Simulation summary

Task: estimate the r2SCAN result for Ni4Zn3Ga (Pmma).
Answer: absorptive part of the interband relative permittivity at 0.5 eV 41, absorptive part of the interband relative permittivity at 0.75 eV 39, absorptive part of the interband relative permittivity at 1 eV 23, absorptive part of the interband relative permittivity at 1.25 eV 18, absorptive part of the interband relative permittivity at 1.5 eV 17 and absorptive part of the interband relative permittivity at 2 eV 13

Q: What does r2SCAN give for YZr2Ir3 (P4/mmm)?
A: The product of resistivity and electron mean free path along the least favourable axis is 13.2 ×10⁻¹⁶ Ω m².

Task: estimate the r2SCAN result for Dy2Rh3Si5 (#72).
Answer: number of electrons in occupied 5d states per Dy atom 2.3, occupied Dy 5d band centre relative to E_F -2.98 eV, number of electrons in occupied 4d states per Rh atom 8.4, occupied Rh 4d band centre relative to E_F -3.50 eV, number of electrons in occupied 3p states per Si atom 2.7 and occupied Si 3p band centre relative to E_F -4.03 eV

Task: estimate the r2SCAN+rVV10 result for Cs2PdSe2 (#71).
Answer: elastic constant C44 13.6 GPa, elastic constant C55 1.4 GPa and elastic constant C66 26.0 GPa

Q: What does r2SCAN give for CuAg2Zn3 (Cmmm)?
A: The intraband plasma frequency is 7.67 eV, the Fermi velocity v_F (rms) is 12.1 ×10⁵ m/s, the ρ_0λ product is 10.6 ×10⁻¹⁶ Ω m², the lowest plasma frequency ω_p is 6.93 eV, the maximum plasma frequency is 8.31 eV and the ρλ along the most favorable axis is 9.28 ×10⁻¹⁶ Ω m².

Task: estimate the r2SCAN result for lithium hexahydroxyplatinate (#14).
Answer: energy above the convex hull 0.0 meV per atom, cohesion energy 3.90 eV per atom, mass per unit volume 4.25 g/cc and DFT+SOC formation energy -1.247 eV per atom

Task: estimate the r2SCAN+rVV10 result for BaGa2Sb2 (Pnma).
Answer: elastic constant C44 50.7 GPa, elastic constant C55 24.9 GPa and elastic constant C66 25.4 GPa

Task: estimate the r2SCAN+rVV10 shifted to the HSE06 gap result for Rb3BaMg2Cl9 (#164).
Answer: static refractive index n(0) 1.63, electronic contribution to the dielectric constant 2.66, optical constant n at 589 nm 1.65, long-wavelength birefringence 0.019, birefringence at 589 nm 0.021 and Abbe value 49

Task: estimate the r2SCAN result for Zr2Ni2AlBi (#122).
Answer: bulk modulus K 124 GPa

Task: estimate the r2SCAN+rVV10 result for C3H3CuN2 (P21/c).
Answer: number of electrons in occupied 3d states per Cu atom 9.6, barycentre of the filled part of the Cu 3d band referenced to the valence band edge E_v -1.45 eV, number of electrons in occupied 2p states per C atom 2.7, barycentre of the filled part of the C 2p band referenced to the valence band edge E_v -5.87 eV, number of electrons in occupied 2p states per N atom 3.7 and barycentre of the filled part of the N 2p band referenced to the valence band edge E_v -5.13 eV

Task: estimate the r2SCAN result for La2CoNi (#11).
Answer: N(E_F) 0.75 per eV per atom

Q: What does r2SCAN give for ScPd5Ga2 (#139)?
A: The absorption cross section per unit volume of a small sphere in water from 400 to 700 nm is 11 μm²/μm³ and the absorption cross section per unit volume of a small sphere in water from 700 to 1350 nm is 5.2 μm²/μm³.